Calculations on a Cs2GeSe4(11-1) slab (space group C2/m) (terminated by Cs over Se) with r2SCAN+rVV10 yield a tensile surface stress averaged over directions of 0.1 N/m.
Calculations on an YMn2Ge2(001) slab (space group I4/mmm) (terminated by a half layer of Y over Ge and 2 Mn) with r2SCAN yield a tensile surface stress averaged over directions of 0.2 N/m.
With r2SCAN, we obtain for a Sc3RhGa3Ge2(10-10) slab (space group P-62m) (terminated by Sc over Ge) a tensile surface stress averaged over directions of 1.4 N/m.
Calculations on a FeCoB(111) slab (space group Fmmm) (terminated by Fe over B) with r2SCAN yield a tensile surface stress averaged over directions of 2.7 N/m.
Calculations on the (101) surface of Mn2As (space group P4/nmm) (ending in As over Mn) with r2SCAN yield a tensile surface stress averaged over directions of 1.4 N/m.
With r2SCAN+rVV10, we obtain for the (100) surface of Ba5As4 (space group Cmce) (ending in As over 2 Ba) a tensile surface stress averaged over directions of 0.2 N/m.
With r2SCAN, we obtain for the (01-12) surface of Nb2O3F3 (space group R-3m) (ending in half a plane of OF over Nb) a tensile surface stress averaged over directions of 0.5 N/m.
Calculations on the (110) surface of La2Rh6B (space group Fm-3m) (ending in half a plane of Rh over La2Rh2B) with r2SCAN yield a tensile surface stress averaged over directions of 1.7 N/m.